DFT results

| crystal | case | theory | remark | ΔBE(Ga 2p) relative to the Ga mean in the defect-free film [eV] |
|---|---|---|---|---|
| InGaZnO$_4$ in a low-density amorphous state at 5.53 g/cm³ | Ga atom (with a share of the trapped electrons; neighbours O at 1.86, 1.87 and 1.94 Å; nearest metal In at 2.76 Å; 1.69 Å from the defect) at an O vacancy (charge 0; the missing O was bonded to 2 In and 2 Ga; nearest metals Ga at 1.7 Å, In at 1.8 Å, In at 2.4 Å, Ga at 2.5 Å and In at 3.3 Å) | r²SCAN ΔSCF | not checked against measurements; a learned potential made the glass | -0.46 |